HfTiNbZn (P4mm) by r²SCAN -> ΔE_f -0.1 eV/atom
RbAcSe2 (R-3m) by r2SCAN+rVV10 -> ΔE_f -2.1 eV/atom